First-principles data

amorphous SiO2 with 4.1 OH per nm², reaction O-H* + Zr(NMe2)4 → O-Zr(NMe2)3* + HNMe2 (Zr(NMe2)4 = tetrakis(dimethylamido)zirconium) at a full inhibitor layer of (dimethylamino)trimethylsilane (bound by SiMe3(NMe2) + H* → SiC3H9* + C2H7N; 2.8 per nm²), 1.45 nm² cell, gas at 10 Pa
functional: transition-state theory on HSE06-D3(BJ)//r2SCAN+rVV10
remark: not checked against measurements; one patch of a glass that a learned potential made; the slab has a lower form; with estimated vibrations
common logarithm of the net per-site reaction rate in s⁻¹ at 150 °C, competition from other reactions ignored: -17.8
common logarithm of the net per-site reaction rate in s⁻¹ at 250 °C, competition from other reactions ignored: -15.6
common logarithm of the net per-site reaction rate in s⁻¹ at 350 °C, competition from other reactions ignored: -14.1